Simulation summary

Crystal	Symmetry	System	Method	Remark	Result
Y6ScBN8	P2/m, monoclinic	-	MACE-MPA-0 (machine-learned potential)	-	lowest optical phonon at the zone centre (negative if imaginary) -715.9 cm⁻¹
ZnS	P63mc	+2.4% uniaxial strain along [11-20]	Stillinger-Weber (force field)	-	energy relative to the unstrained cell 2.132 meV/atom; uniaxial stress, positive in tension 1.564 GPa
C18H14O2S2	P-1	at 4 GPa	SCC-DFTB+LJ (tight binding)	-	calculated band gap 1.2 eV
BaSrAl2F10	C2, monoclinic	-	r2SCAN meta-GGA	-	mean electron mass 0.56 electron masses
UAu2Si2	P4/nmm, tetragonal	-	r2SCAN meta-GGA	not the ground state; doubtful: it includes the strain energy of another functional's geometry	energy of formation -0.3 eV per atom
ZnHg3TeSe3	Cm	-	PET-OMat-S+D3(BJ) (machine-learned potential)	-	energy of formation -0.2 eV per atom
Mo3Cr2	P4/mmm, tetragonal	+2.4% strain along [001], no Poisson relaxation	OFR2	-	density of states within about 0.2 eV of the Fermi level 0.633 states/eV per atom; energy relative to the unstrained cell 11.06 meV/atom; uniaxial stress, positive in tension 10.78 GPa
SrCuZnAs2	F222	F222 order	DFT (PBEsol)	-	density of states within about 0.4 eV of the Fermi level 0.341 states/eV per atom; energy relative to the I-4m2 order -0.200 meV/atom
Ga3In4As4Sb3	R3m	-2% biaxial strain in the (0001) plane	DFT (PBEsol)	-	energy relative to the unstrained cell 8.777 meV/atom; mean in-plane stress, positive in tension -2.504 GPa
GaAl2As3	P3m1, trigonal	-	MGGAC	-	hole mass (harmonic mean over directions) 0.320 m_e
TaNb6	I4/mmm	-	GFN1-xTB (tight binding)	-	volume 19 Å³ per atom
SeO2	P42/mbc, tetragonal	[100] axis strained uniaxially by -3.6%	rev-vdW-DF2	-	median energy of the optical transitions 6.201 eV; energy relative to the unstrained cell 1.539 meV/atom; uniaxial stress, positive in tension -0.739 GPa
C10H24N2NiO6	C2, monoclinic	2 GPa	r2SCAN+rVV10	-	net moment 0.0 μB per atom
Co4Pt	I4/m, tetragonal	spin spiral with a rotation angle of 120°	DFT (PBEsol)	-	net moment 0.0 μB per atom
GeO	P4/nmm, tetragonal	-	r2SCAN+rVV10	-	median energy of the optical transitions 5.526 eV
C2H8FN4O4P	Cc	at 4.5 GPa	r2SCAN+D3(BJ)	-	lowest optical phonon at the zone centre (negative if imaginary) 39.35 cm⁻¹
ordered SnSe0.5Te0.5	-	free-standing 2D crystal, +2% in-plane biaxial strain	DFT-LDA	-	electron affinity 3.8 eV
La2ScInO6	P21/c, monoclinic	-	HSE06 hybrid DFT	doubtful	hole mass (harmonic mean over directions) 1.232 m_e
InSnTe	R-3m	-	optB88-vdW	-	volume 37 Å³ per atom
LaSm3N4	Pm-3m, cubic	[110] axis strained uniaxially by -3.6%	r2SCAN meta-GGA	-	volume 16 Å³ per atom
Zr2Zn3Al3	Pmmm	-	DFT (PBEsol)	-	density of states within about 0.2 eV of the Fermi level 0.296 states/eV per atom
Al3P2As	P3m1, trigonal	-	r2SCAN+D3(BJ)	-	mean electron mass 0.32 electron masses
Mn3Fe2Ni	P3m1	-	DFT (PBEsol)	-	transverse speed of sound in a polycrystal 4.032 km/s; elastic Debye temperature 613.3 K
AsTeCl	-	free-standing 2D crystal	DFT-LDA	-	mean in-plane Young's modulus of the sheet 44.95 N/m
C4H5N3O5	P-1, triclinic	2 GPa	HSE06+D3(BJ)	-	calculated band gap 3.5 eV
VRuPdSi3	Pmm2	-	r2SCAN meta-GGA	-	volume 15 Å³ per atom
Ga4Al4TeSe7	P3m1, trigonal	(0001) biaxial strain, ε = -1.5%	HSE06+D3(BJ)	-	calculated smallest direct gap 1.871 eV
LiFeBr2I2	C2, monoclinic	-	MACE-MPA-0 (machine-learned potential)	doubtful: it relaxed to a cell whose proportions differ from the given one's by over 8%	shear modulus (Hill average) 3.79 GPa; Young's modulus (Hill average) 9.54 GPa; highest zone-centre vibration of the computed cell 328.3 cm⁻¹; Poisson's ratio (Hill average) 0.260; longitudinal speed of sound in a polycrystal 1.834 km/s; transverse speed of sound in a polycrystal 1.044 km/s
HfNi4Li	F-43m	-	DFT-LDA	-	energy of formation -0.4 eV per atom
Ga2S2Te	I41md, tetragonal	[100] axis strained uniaxially by +0.5%	SevenNet-l3i5 (machine-learned potential)	-	volume 27 Å³ per atom
Ru3Ag2Co7	P3m1, trigonal	-	PET-OMat-S (machine-learned potential)	-	bulk modulus 165 GPa
C17H10FN3O2	P-1, triclinic	3 GPa	HSE06+D3(BJ)	doubtful: the cell isn't fully relaxed	calculated smallest direct gap 3.077 eV